Within r²SCAN+rVV10, the band of the O-H stretch of weakly hydrogen-bonded OH bonded to Ga (one mode per cell) at the reacting site before the step O-H* + O-SiH2(NHtBu)* → (O)2SiH2* + tBuNH2 (earlier: SiH2(NHtBu)2 binds at O-H and loses NHtBu as tBuNH2) on amorphous InGaZnO4 surface model (OH coverage = 6.9 nm⁻²) (1.2 nm² supercell) (remark: not checked against measurements; one small patch, and a learned potential made the glass) is found to have an IR intensity per cell with the field normal to the surface of 17 km/mol.
Within optB86b-vdW on r²SCAN geometries, Sc migration by the vacancy mechanism in Ti2CN (I41/amd) (an ordered alloy, on Ti's site, paired with a vacancy of Ti) (remark: not checked against measurements) is found to have an impurity–vacancy binding energy (positive if attractive) of 0.00 eV.
Within RPBE, substitutional phosphorus on the selenium site next to a selenium vacancy defect in 2H-tungsten diselenide (2H polytype, experimental lattice parameters, -1 charge state, C1-symmetric) is found to have an average P–W bond length over 3 bonds to the defect P of 2.448 Å.
Within r²SCAN+rVV10, (0001)-oriented wurtzite-type Al0.67Sc0.33N between Ru(0001) electrodes at zero bias (8 cation planes thick, ordered alloy with zigzag chains of the rarer cation, hcp Ru strained to fit the film, abrupt single-domain model, with 1/3 N added for each outermost cation at its top interface, polarized away from the top interface, at the interface that the polarization points toward) (remark: not checked against measurements) is found to have a d(outermost film cations–first electrode plane) of 2.54 Å, a rumpling of the electrode's first atomic plane of 0.20 Å, a net Bader charge on the half of the electrode adjacent to the interface of -4.14 e/nm², a ⟨q_Bader⟩ of the film's outermost N atoms of -2.20 e and a maximum height of the film's N atoms above its outermost cation plane of -0.41 Å.
The ligand transfer F* + GaCl3 → Cl* + GaFCl2, which hands Cl to a top In atom (originally bonded to 6 F) on InF3 (01-12) (surface unit cell of 1.17 nm²) was studied in HSE06-D3(BJ)//r²SCAN+rVV10 (remark: not checked against measurements), where its adsorption energy before reaction (negative if bound) equals -1.70 eV, its energy of the separated products relative to the separated reactants equals -0.01 eV, its reaction energy from the separated reactants to the adsorbed products, before desorption equals -0.99 eV and its desorption energy of the gaseous reaction product equals 0.98 eV.
Within r²SCAN on r²SCAN+rVV10 geometries, one Ar atom in Y2Si2O7 in the amorphous state (at one cell's bottleneck, in a ring of 4 Y, 2 Si and 6 O atoms, centred 1.83 Å from the nearest atom of the undisturbed glass, closest contact Ar to O 2.56 Å) (remark: not checked against measurements; a learned potential made the glass; bonds of the glass change; one of the path's saddles is unconfirmed, so the barrier may be too low) is found to have an overall permeation barrier along the optimal minimum-energy path (MEP) through the glass, referenced to the isolated gas species of 4.06 eV and a bottleneck energy of the easiest diffusion path through the glass, relative to the most stable site of 3.19 eV.
Substitutional beryllium on the gallium site next to a gallium vacancy defect in gallium nitride (charge -2, spin 1, about C1 symmetry, nucleus: Ga with 4 N at 1.92 to 1.97 Å, 1.92 Å from the atom with the most spin) was studied in DD-PBE0 on HSE06 geometries (remark: the isotropic part lacks core polarization), where its A_iso(⁶⁹Ga) equals -57.4 MHz and its anisotropic part (A∥ − a_iso)/2 of the ⁶⁹Ga hyperfine interaction equals 0.90 MHz.
Substitutional barium on the molybdenum site in 2H-molybdenum ditelluride (P63/mmc) was studied in r²SCAN+rVV10 with HSE06 band edges (remark: not converged with the cell's size; a charge may not be stable), where its zero-phonon line energy E_ZPL for capture of an electron by the defect with charge 0 equals 0.85 eV, its structural relaxation energy after a defect of charge 0 captures an electron equals 0.04 eV and its luminescence band width at 300 K for capture of an electron by the defect with charge 0 equals 0.11 eV.